Calculated properties

Crystal & Space group & Case & Theory & Remark & Result \\
\hline
PtMoTe4 & C2/m & - & SCAN & doubtful: it includes the strain energy of another functional's geometry & ΔEf -0.19 eV per atom \\
L21 TiCo2Ga & - & - & r2SCAN & - & bulk elastic modulus 189 GPa \\
Co2IrNi3Ga2 & P-4m2 & (001) biaxial strain, ε = -0.75% & PBEsol & - & net magnetization 0.52 μB per atom \\
L12 LaSn3 & Pm-3m & - & LDA & - & density of states N(E) averaged over approximately EF ± 0.2 eV 0.660 states/eV per atom; Fermi velocity averaged over the Fermi surface 6.203 10⁵ m/s \\